{"compound": "anatase TiO2", "space_group": "I41/amd", "system": "Cr on Ti's site, in its lowest form at each charge", "method": "r2SCAN", "remark": "the supercell may bias an open shell's anisotropy; not checked against measurements", "slope of the formation energy with tensile biaxial strain in the (001) plane (charge +1, Fermi level at the valence band top) [meV/%]": 56, "slope of the formation energy with tensile strain under uniaxial stress along [100] (charge +1, Fermi level at the valence band top, minimum over orientations) [meV/%]": -3, "slope of the formation energy with tensile strain under uniaxial stress along [100] (charge +1, Fermi level at the valence band top, maximum over orientations) [meV/%]": 48}
{"compound": "silicon (100) surface (2×1) whose dimers each carry one hydrogen atom and one OH group, with all the groups on the same side of the row", "system": "O atom (in C2H4O2; bonded to H and C) of reacted acetic acid (inserted into a surface Si-Si bond), surface concentration Γ = 0.85 nm⁻²", "method": "r²SCAN+rVV10", "remark": "other products may be lower", "bond length O-H [Å]": 0.97, "bond length O-C [Å]": 1.41, "height above the adsorbate-free surface's top heavy atom [Å]": 0.2}
{"compound": "aqueous [Sn(C2H3O2)(OH)3(H2O)2] complex", "system": "distorted octahedral, singlet, ligand bound by 1 carboxyl O; ligand, in any protonation state: acetate", "method": "B3LYP-D4/C-PCM with no outer waters", "O-H bond length of the most positive H [Å]": 0.974, "zero-point energy [kJ/mol]": 365.3, "coordination number of Sn": 6}
{"compound": "HBr adsorbed on Mo(110)", "method": "r²SCAN+rVV10//rev-vdW-DF2", "remark": "the same calculation in rev-vdW-DF2 missed its lab check on binding energies", "harmonic free energy of adsorption at 10 Pa (200 °C) [eV]": 0.47, "harmonic free energy of adsorption at 10 Pa (300 °C) [eV]": 0.68, "harmonic free energy of adsorption at 10 Pa (400 °C) [eV]": 0.90}
{"compound": "amorphous oxide with a metal composition of In:Ga:Zn = 2:1:1", "system": "O atom (bonded to 2 In, 1 Ga and 1 Zn; to 1 In, 1 Ga and 1 Zn without the defect; 2.77 Å from the defect) at an O vacancy (charge +2; the missing O was bonded to 1 In and 2 Ga; nearest metals Ga at 2.3 Å, In at 2.5 Å, Ga at 2.6 Å, In at 3.1 Å and In at 3.6 Å)", "method": "LAK on r²SCAN geometries", "remark": "such values missed their lab check; a learned potential made the glass", "quadrupole coupling C_Q of ¹⁷O [MHz]": 2.71}
{"compound": "pair of neutral He and Te atoms in vacuum", "system": "lowest state found, referenced to the free atoms", "method": "scalar-relativistic PBE0", "remark": "not checked against measurements", "interaction energy (0.35 Å apart) [eV]": 624.3, "interaction energy (0.4 Å apart) [eV]": 444.8, "interaction energy (0.45 Å apart) [eV]": 327.2, "interaction energy (0.5 Å apart) [eV]": 247.5, "interaction energy (0.6 Å apart) [eV]": 149.5, "interaction energy (0.7 Å apart) [eV]": 92.82}
{"compound": "bare W(110)", "system": "reaction MoCl5 → MoCl4* + Cl* at a full inhibitor layer of 1,2,4-triazole (bound by triazole → C2H3N3*; 2.7 per nm²), 1.48 nm² cell", "method": "optB88-vdW//r²SCAN+rVV10", "remark": "not checked against measurements; an unconfirmed saddle; the inhibitors move aside, over an unknown barrier", "transition-state energy (relative to the separated reactants) [eV]": -3.01, "shift of the transition-state energy by the inhibitor (inhibited less uninhibited surface, each at its best site) [eV]": 2.98}
{"compound": "amorphous SiBCN with 8% H (modelled as Si28B24N54C8H10)", "system": "reaction B-N + H2O → B-OH + H-N of one molecule with one B-N bond, at one 1.49 Å bond picked as typical, with the attacked B bonded to 2 N and 1 C, and the leaving N to 1 B and 2 Si at angles of 104° and 129° to the bond, in the product", "method": "r²SCAN+rVV10", "remark": "the glass is a bond-switching model", "Bader charge of the attacked B [e]": 2.23, "Bader charge of the leaving N [e]": -2.01, "Bader charge of the molecule's O [e]": -1.41, "Bader charge of the transferred H [e]": 0.42}
{"compound": "gas-phase ion-pair formation e⁻ + AlCl(OiPr) → AlCl⁻ + OiPr⁺ (rearranged) + e⁻", "method": "B2GP-PLYP-D3(BJ)//ωB97X-D3(BJ)", "remark": "not checked against measurements", "thermochemical threshold energy at 0 K [eV]": 8.46}
{"compound": "gaseous SnH3(OSiMe3)", "system": "name: trihydrido(trimethylsiloxo)tin", "method": "binary-encounter-Bethe (BEB) theory on Hartree-Fock orbitals with an ωB97M-V threshold", "remark": "not checked against measurements", "total electron-impact ionization cross section at 70 eV [Å²]": 17.8, "total electron-impact ionization cross section at 100 eV [Å²]": 17.1, "total electron-impact ionization cross section at 200 eV [Å²]": 13.4, "total electron-impact ionization cross section at 500 eV [Å²]": 7.74, "total electron-impact ionization cross section at 1000 eV [Å²]": 4.66}
{"compound": "Ag", "space_group": "Fm-3m", "system": "In-Zn pair (In on Ag's site and Zn on Ag's site), 108-site supercell, 4.13 Å apart, on lattice sites 4.11 Å apart, sharing 4 host neighbours", "method": "r2SCAN", "shortest Zn-Ag distance [Å]": 2.87, "displacement of Zn off the lattice site [Å]": 0.02}
{"compound": "cyclo[CH(SiH3)CHCHCHCH]* → cyclo[CH(SiH2)CHCHCHCH]* + H* on Co/Si-terminated CoSi2(110)", "method": "rev-vdW-DF2", "remark": "not checked against measurements", "reaction energy (each species adsorbed separately) [eV]": -0.67}
{"compound": "gas-phase reaction TaI → Ta + I", "method": "PBE0-D3(BJ)", "remark": "spin-orbit coupling is treated only roughly; a ground state's spin is unsure", "bond dissociation enthalpy at 298 K [kJ/mol]": 264.3, "reaction entropy at 298 K and 1 bar [J/(mol K)]": 90}
{"compound": "bixbyite In2O3", "space_group": "Ia-3", "system": "Cu on In's site, charge 0, spin 1, on the In site with 6 O at a mean 2.18 Å, about S6 symmetry, nucleus: Cu with 6 O at 2.05 to 2.06 Å, part of the defect and with the most spin", "method": "r²SCAN on HSE06 geometries", "remark": "not checked against measurements", "quadrupole coupling eQVzz/h of ⁶³Cu [MHz]": 1.61}
{"compound": "Mo-doped β-Ga2O3 (C2/m, 1.67% of Ga sites substituted, 6.3×10²⁰ cm⁻³)", "system": "periodic supercell, dopant charge state q = 0, site next to 6 O, undoped r2SCAN cell parameters, SOC not included", "method": "r2SCAN", "remark": "not checked against measurements; other states lie between the host-like edges", "calculated change in the band gap on doping (between the host-like band edges) [eV]": 0.068}
{"compound": "isolated slab with 6 metal-atom layers built from bulk ferroelectric Pca21 HfO2 in the (001) orientation", "system": "polar axis: c, cell: 1x2 (52 Å²), positive face: F⁻ added, negative face: F replaces O, 3 of each per cell", "method": "r²SCAN+rVV10", "remark": "not checked against measurements; it may have no barrier to the lower form; only metastable", "mean bond length of O bound to 4 cations (at the polarization's positive face) [Å]": 2.20, "mean Bader charge of O bound to 4 cations (at the polarization's positive face) [e]": -1.35}
{"compound": "methylated amorphous SiO2 with 2.8 × 10¹⁴ Si-CH3/cm² and 1.4 × 10¹⁴ OH/cm² (SiOCH model)", "system": "reaction O-H* + SiCl4 → O-SiCl3* + HCl, A = 1.45 nm² per cell", "method": "HSE06-D3(BJ)//r²SCAN+rVV10", "remark": "r2SCAN+rVV10 missed its lab check on barriers; one patch of a glass that a learned potential made; the slab may have a lower form", "activation barrier (from the adsorbed state) [eV]": 1.07, "transition-state energy (relative to the separated reactants) [eV]": 0.46}
{"compound": "Ir_Ni defect 0.3 Å beneath the Ni/Si-terminated (111) surface of NiSi", "system": "indices refer to a cell with b < a < c", "method": "r²SCAN+rVV10 on rescaled rev-vdW-DF2 geometries", "remark": "the same calculation in rev-vdW-DF2 missed its lab check on pure metals", "substitution energy (Ir taken from solid Ir, Ni returned to ferromagnetic solid Ni) [eV]": -0.70, "segregation energy (from the like site 4.0 Å deep, negative if this site is favored) [eV]": -0.27}
{"compound": "wurtzite aluminum nitride", "space_group": "P63mc, no. 186", "system": "Si at an interstitial site (Si_i), [defect] = 1×10²⁰ cm⁻³, q = +4, ignoring scattering from mobile carriers", "method": "r²SCAN + T-matrix and Boltzmann transport", "remark": "this method missed its lab check on dopants that give free carriers; the defect's scattering is probably a little low; rough, as an atom is too loosely held to be harmonic", "lattice thermal conductivity at 300 K (perpendicular to c) [W/(m K)]": 111, "lattice thermal conductivity at 300 K (along c) [W/(m K)]": 99.8}
{"compound": "amorphous In-Ga mixed oxide with a molar In-to-Ga ratio of 3:1", "system": "O atom (bonded to 4 Ga at 1.91 to 2.05 Å), quenched sample no. 1, free of defects", "method": "HSE06 on r²SCAN geometries", "remark": "such values missed their lab check; a learned potential made the glass", "quadrupole coupling C_Q of ¹⁷O [MHz]": 2.68}
{"compound": "polar o-Hf0.5Zr0.5O2 co-doped on the cation sublattice with Al (12.5%) and Nb (12.5%)", "system": "σ = 0, single SQS configuration, Hf12Zr12Al4Nb4O64", "method": "r2SCAN", "mean static permittivity (at fixed strain)": 34.1, "static permittivity along the long axis a (at fixed strain)": 19.7, "static permittivity along b (at fixed strain)": 40.2, "static permittivity along the polar axis c (at fixed strain)": 42.4}
{"compound": "CH3CH(CH3)NC(CH3)NC(CH2)CH3* dissociation to CH3CH(CH2)NC(CH3)NC(CH2)CH3* + H* at the (111) surface of copper", "method": "RPBE//rev-vdW-DF2", "activation barrier from the adsorbed reactant [eV]": 1.62}
{"compound": "amorphous In-Ga mixed oxide with a molar In-to-Ga ratio of 1:5", "system": "Ga atom (bonded to 6 O; 3.60 Å from the defect) at interstitial H (charge -1; as H on metal; nearest metals Ga at 1.7 Å, In at 2.0 Å, Ga at 3.1 Å, Ga at 3.2 Å and Ga at 3.2 Å)", "method": "HSE06 on r²SCAN geometries", "remark": "such values missed their lab check; a learned potential made the glass; usually not the lowest form at this charge; includes a lasting rearrangement of the glass", "quadrupole coupling C_Q of ⁷¹Ga [MHz]": 11.6}
{"compound": "amorphous In-Ga-Zn oxide (In:Ga:Zn = 3:1:1)", "system": "O atom (bonded to 3 In and 1 Zn; 3.48 Å from the defect) at an O vacancy (charge +2; the missing O was bonded to 2 In and 2 Zn; nearest metals In at 2.2 Å, In at 2.3 Å, Zn at 2.4 Å, Zn at 2.8 Å and Zn at 3.0 Å)", "method": "LAK on r²SCAN geometries", "remark": "such values missed their lab check; a learned potential made the glass; the sign means little, as η is near 1", "quadrupole coupling C_Q of ¹⁷O [MHz]": -1.24}